Computed values

At the r2SCAN level, AlPd2Sr2 (#43) shows an interband ε2 (3 eV) of 6.0 and an interband ε2 (5 eV) of 4.2. At the r2SCAN level, SnZn3Pt4La2 (#115) shows an interband ε2 (3 eV) of 11 and an interband ε2 (5 eV) of 6.8. At the r2SCAN level, In4YSr3 (#123) shows an interband ε2 (3 eV) of 6.4 and an interband ε2 (5 eV) of 4.9. According to r2SCAN, PdY3Ge3 (#12) has an interband ε2 (0.5 eV) of 48, an interband ε2 (0.75 eV) of 39, an interband ε2 (1 eV) of 29, an interband ε2 (1.25 eV) of 16, an interband ε2 (1.5 eV) of 12 and an interband ε2 (2 eV) of 14.